DFT results

- Li2SiN2 (P-3m1): HSE06 hybrid DFT V/N 8 A^3/atom